{"formula": "single W adatom on Ti-substituted Al(111) (Ti in 1/4 of the top layer)", "xc": "PBEsol", "remark": "not checked against measurements; a lower route may have been missed; the added element's arrangement is assumed", "adatom migration barrier for hopping in the most favorable direction [eV]": 1.040}
{"formula": "wurtzite AlN", "sg": "P63mc", "case": "Hg on Al's site, charge +1, spin 1, about Cs symmetry, nucleus: Al with 4 N at 1.87 to 1.89 Å, 1.89 Å from the atom with the most spin, mean of 2 alike", "xc": "PBEsol on HSE06 geometries", "net unpaired spin inside the atomic Voronoi polyhedron [electrons]": 0.002}
{"formula": "breaking of the Si-N bond by F⁻(aq) in silicon nitride modeled as the cluster SiF3-N(SiH3)2", "case": "1 further explicit water, [etchant] = 1 M, associative path, not the lowest found", "xc": "LC-ωPBE-D3(BJ)/SMD//B3LYP-D4", "remark": "this method missed its lab check; rough, as a constrained structure stands in for a saddle; with so few waters the barrier may be far off; ωB97M-V's Si-N barriers are far below those from measured etch rates", "free energy of activation ΔG_act (25 °C, max. rise from reactants or any prior minimum) [kJ/mol]": 70.1}
{"formula": "splitting of surface-bound SiH2I2 into surface-bound SiHI2 and one hydrogen adatom on the Si termination of C54-TiSi2(111) precovered with N(CH3)2 at an areal density of 3.7 nm⁻²", "case": "A = 1.36 nm²", "xc": "harmonic transition-state theory on RPBE//rev-vdW-DF2", "log10 of the reactive sticking probability at 300 °C, assuming no blocking by the layer": -17.8}
{"formula": "wurtzite GaN", "sg": "P63mc", "case": "P–Mn defect pair (P_{N}–Mn_{Ga}), spin-3/2 center with charge +1, near-Cs symmetry", "xc": "DD-PBE0 on HSE06 geometries", "total net spin on gallium atoms [electrons]": 0.10, "total net spin on manganese atoms [electrons]": 3.04, "total net spin on nitrogen atoms [electrons]": 0.00, "total net spin on phosphorus atoms [electrons]": -0.14}
{"formula": "Ru-decorated Σ5 (310)[001] symmetric tilt grain boundary in bcc W", "case": "solute in place of W, solute density per area 1.26 nm⁻²", "xc": "r2SCAN", "smallest distance between an ruthenium atom and any tungsten atom [Å]": 2.52, "Ru solute Bader net charge [e]": -0.76, "dilation normal to the GB plane relative to the clean GB [Å]": -0.02}
{"formula": "monoclinic Ga2O3", "case": "Mg–In defect pair (Mg_{Ga}–In_{Ga}), charge 0, spin 1/2, on the Ga site with 6 O at a mean 2.00 Å and the Ga site with 6 O at a mean 2.00 Å, about C1 symmetry, nucleus: O with 2 Ga at 1.80 to 1.82 Å and 1 Mg at 1.97 Å, 2.87 Å from the atom with the most spin", "xc": "r2SCAN on HSE06 geometries", "C_Q(¹⁷O) [MHz]": 4.76, "net unpaired spin inside the atomic Voronoi polyhedron [electrons]": 0.061}
{"formula": "single C atom inserted into amorphous Ti35Al15N50", "case": "in one cell, at the highest saddle of the easiest endless path, with nearby atoms N 1.41, N 1.41, Ti 2.08, Ti 2.24, Ti 2.51 Å away, without zero-point energy", "xc": "RPBE on rescaled r2SCAN geometries", "remark": "not checked against measurements; the glass itself settled at a saddle, which makes this unsure; a most stable site has a host atom moved to another place, and a lower one may have been missed; for H in metallic glasses such barriers are mostly above the measured ones; a learned potential made the glass", "activation barrier for diffusion [eV]": 3.02}
{"formula": "ruthenium metal (Ru)", "sg": "P6₃/mmc", "case": "defect pair of titanium and off-center fluorine, each replacing one ruthenium atom,, 96-site supercell, pair separation 3.11 Å, lattice-site separation 2.65 Å, no common host neighbors, F coordinated by 3 Ru", "xc": "r2SCAN", "closest F-Ru contact [Å]": 2.16, "distance of the fluorine atom from its nominal lattice position [Å]": 0.70}
{"formula": "gas-phase reaction Mn(iPr-amd)2 + HF → MnF(iPr-amd) + HiPr-amd", "case": "iPr-amd: N,N'-diisopropylacetamidinato", "xc": "PBE0-D3(BJ)", "remark": "not checked against measurements", "reaction entropy at 298 K and 1 bar [J/(mol K)]": 53}
{"formula": "N replacing O near the interface of SiO2 on the polar Al0.25Ga0.75N surfaces", "case": "Al0.25Ga0.75N(000-1)/a-SiO2, N face, interface 2, 1.2 Å into a-SiO2, site coordinated by 2 Si", "xc": "TASK", "remark": "one site in one model; includes a wider rearrangement of the stack; not converged with the cell's size; the same calculation in HSE06 missed its lab check", "U_eff (q = +2) [eV]": 1.02, "U_eff (q = +1) [eV]": 2.00, "U_eff (q = 0) [eV]": -0.81}
{"formula": "hexagonal La2O3", "case": "vacancy–Hf defect pair (V_{La}–Hf_{La}), charge +1, spin 1/2, about C1 symmetry, nucleus: La with 7 O at 2.27 to 2.82 Å, 2.63 Å from the atom with the most spin", "xc": "HSE06", "remark": "a lower, rearranged state exists; the isotropic part lacks core polarization", "isotropic HFCC for lanthanum-139 [MHz]": -10.6, "anisotropic HF constant b of ¹³⁹La (defined by A∥ = a + 2b) [MHz]": 0.82}